When TiAgGa2 [P-6m2] is calculated with PET-OMat-S (machine-learned potential), the volume is 16.8 Å³ per atom.
We ran DFT-LDA on B2AsSb [R3m] (-3% uniaxial strain along [0001]) and found that its volume is 15.0 Å³ per atom.